We ran HSE06 on PdAg3 (space group P63/mmc) (remark: doubtful: it includes the strain energy of another functional's geometry) and found that its formation energy per atom is -0.1 eV/atom.